Simulation summary

Crystal	Space group	System	Functional	Result
Ga2Sc3Zn	P-3m1	tin substituting for gallium (site 2 of 3), substituted fraction x = 1/12	PBEsol	ΔE_sub 0.05 eV
Fe3GePb2	P-6m2	-	PBEsol	atomic volume 17.3 A^3/atom